Computed values

At the HSE06 hybrid DFT level, orthorhombic MgNi$_{2}$O$_{4}$ (No. 63) (using the MgTi$_{2}$O$_{4}$ cell parameters) shows a net magnetization of 0.29 μB/atom.
At the HSE06 hybrid DFT level, monoclinic Cs$_{4}$F$_{10}$TiV (No. 12) shows a net magnetization of 0.19 μB/atom.
According to BEEF-vdW, trigonal CoO$_{6}$PdSr (No. 162) (remark: doubtful: a missing or small moment may come from starting with too little spin, or none) has a net magnetization of 0.22 μB/atom.
According to HISS, MnNi7 (P-6m2) has a net magnetization of 1.16 μB/atom.